Simulation summary

PET-OMAD-S (machine-learned potential) gives InPbI3 (Cmcm) a volume of 39.1 Å³ per atom.
DFT-PBEsol gives HfGe2 (Cmcm) an energy of formation of -0.57 eV per atom.